compound  space group  method  average DOS within approximately ±0.4 eV of the Fermi level [states/eV per atom]
WHfS4  C2/m  DFT-LDA  0.496